Computed values

W8Mo in I4/mmm
functional: r²SCAN
DOS at the Fermi level (SOC included): 0.36 per eV per atom